Simulation summary

At the LDA level, SnNiSb [F-43m] shows a formation enthalpy of -0.01 eV/atom. According to r2SCAN, ScAl2N3 [I-4m2] has a formation enthalpy of -1.65 eV/atom. At the MACE-MPA-0+D3(BJ) (machine-learned potential) level, monoclinic BiSbSiO5 [Cm, #8] shows a formation enthalpy of -2.08 eV/atom. According to PBEsol, rhombohedral Mg2NiZn3 intermetallic [R-3m, #166] has a formation enthalpy of -0.25 eV/atom. According to PET-OMAD-S (machine-learned potential), tetragonal potassium lead antimonide KPbSb [P4/nmm, #129] has a formation enthalpy of -0.27 eV/atom. According to PET-OMat-S (machine-learned potential), tetragonal gold zinc chloride Au2ZnCl4 [I-42m, #121] has a formation enthalpy of -0.57 eV/atom. At the optB88-vdW level, tetragonal lithium silver iodide LiAg3I4 [I-42m, #121] shows a formation enthalpy of -0.77 eV/atom. At the HSE06 level, rhombohedral Pt4Pd intermetallic [R-3m, #166] shows a formation enthalpy of -0.02 eV/atom. At the r2SCAN+D3(BJ)-ATM level, monoclinic sodium hafnium zirconium nitride NaHfZrN3 [C2/m, #12] (remark: doubtful: it includes the strain energy of another functional's geometry) shows a formation enthalpy of -1.68 eV/atom. At the PET-OMat-S (machine-learned potential) level, rhombohedral cadmium nickel silicide Cd2Ni3Si [R-3m, #166] shows a formation enthalpy of -0.21 eV/atom. According to PET-OMAD-S+D3(BJ) (machine-learned potential), rhombohedral bismuth thallium selenide BiTlSe3 [R3m, #160] has a formation enthalpy of -0.24 eV/atom. According to r2SCAN, monoclinic potassium actinium lanthanum selenide K2AcLaSe4 [P2/m, #10] has a formation enthalpy of -2.10 eV/atom. At the rSCAN level, rhombohedral cesium gold hydride Cs2AuH [R-3m, #166] (remark: doubtful: it includes the strain energy of another functional's geometry) shows a formation enthalpy of -0.23 eV/atom. According to PET-OMat-S (machine-learned potential), tetragonal HfVGa intermetallic [P4/nmm, #129] has a formation enthalpy of -0.34 eV/atom. At the HSE06 level, monoclinic Pb2Ge2PAs3 [C2, #5] shows a formation enthalpy of 0.09 eV/atom. At the LAK level, PdSi2 [Fm-3m] shows a formation enthalpy of 0.07 eV/atom. According to OFR2, orthorhombic LaYRhPd intermetallic [Amm2, #38] (remark: doubtful: it includes the strain energy of another functional's geometry) has a formation enthalpy of -0.80 eV/atom. At the r2SCAN level, hexagonal yttrium indium gallium oxide YIn2GaO6 [P-6m2, #187] shows a formation enthalpy of -2.26 eV/atom. At the MS-PBEl level, cubic PtPN [P213, #198] shows a formation enthalpy of -0.20 eV/atom. At the HSE06 level, ZrAuAl2 [P4/mmm] shows a formation enthalpy of -0.62 eV/atom. According to r2SCAN, orthorhombic iron silicide Fe5Si [Cmmm, #65] has a formation enthalpy of -0.13 eV/atom. According to PBEsol, cubic Ba2SnSbO6 [Fm-3m, #225] has a formation enthalpy of -2.24 eV/atom. At the SCAN+rVV10 level, Sn3S2I2 [C2/m] shows a formation enthalpy of -0.55 eV/atom. At the SevenNet-l3i5 (machine-learned potential) level, cubic ZrMoCo4 intermetallic [F-43m, #216] shows a formation enthalpy of -0.16 eV/atom. According to TM, Cu3Ir [I4/mmm] has a formation enthalpy of 0.16 eV/atom. At the MS-PBEl level, trigonal In2BN2As [P3m1, #156] (remark: doubtful: it includes the strain energy of another functional's geometry) shows a formation enthalpy of 0.28 eV/atom. According to HSE06, In4Ga2P3Bi3 [Pmm2] has a formation enthalpy of -0.13 eV/atom. At the optB88-vdW level, tetragonal lanthanum zinc silicide LaZnSi [I41md, #109] (remark: doubtful: it includes the strain energy of another functional's geometry) shows a formation enthalpy of -0.62 eV/atom. According to PBEsol, orthorhombic HfV3C2N2 [Pmmm, #47] has a formation enthalpy of -0.92 eV/atom. According to r2SCAN+rVV10, monoclinic nickel palladium boride Ni5PdB6 [Cm, #8] has a formation enthalpy of -0.06 eV/atom. According to r2SCAN, orthorhombic barium bismuth indium sulfide Ba2BiInS5 [Cmc21, #36] has a formation enthalpy of -1.51 eV/atom. At the r2SCAN level, cubic Mn3Ni intermetallic [Pm-3m, #221] (remark: doubtful) shows a formation enthalpy of 0.40 eV/atom.